hydroxylated α-Al₂O₃(0001) termination with 15.3 μ-OH/nm², surface O atom (bonded to 2 Al, and to C of the adsorbate; accepting an H bond from O; level with the adsorbate-free surface's top heavy atom) beside reacted CH2 (turned into CH3 (with H from the slab, on O)), coverage = 0.73/nm2 by r2SCAN+rVV10 (remark: other products may be lower) → minimum O–Al bond length 1.83 Å, O-Al bond length (max) 1.94 Å, length of the O-C bond to the adsorbed species 1.41 Å, H···acceptor distance of the hydrogen bond accepted from O 2.12 Å
bare (111)-oriented aluminum surface, O atom (bonded to 3 Al of the surface) of the adsorbed product of the step MoO2Cl2 → MoOCl2* + O*, coverage = 0.91/nm2 by r2SCAN+rVV10 (remark: the product may have lower forms) → shortest O–Al_surf bond distance 1.82 Å, longest O–Al(surf) bond length 1.84 Å, perpendicular height above the outermost heavy atom of the adsorbate-free substrate 0.8 Å